crystal	symmetry	system	theory	remark	ionization potential [eV]
(001)-oriented ordered In0.5GaAl0.5Se3 surface	C2/c	13.0-Å-thick slab	r2SCAN meta-GGA	-	6.1
(001)-oriented CuSnSbSe3 surface	P2_1/m	8.7-Å-thick slab	DFT (PBEsol)	-	4.6
(100)-oriented ordered Ge0.8Si0.2 surface	C2/m	17.2-Å-thick slab passivated with hydrogen	DFT (PBEsol)	-	4.4
CdHg3Se2Te2	R3m	(11-20) surface, 4.5 Å film	DFT (PBEsol)	-	5.2
GaAl3N3As	P3m1	(11-20) surface, 8.2 Å film	r2SCAN+D3(BJ)-ATM	-	4.3
(11-20)-oriented In2Ga2N3As surface	P3m1	7.1-Å-thick slab	HSE06 hybrid DFT	-	5.3
In2SeS	-	neutral In vacancy (next to 1 In, 2 S and 1 Se) in a sheet, 32-atom cell	HISS	doubtful	6.6
Rb3OI	P63/mmc	(11-20) surface, 11.6 Å film	DFT-LDA	-	2.2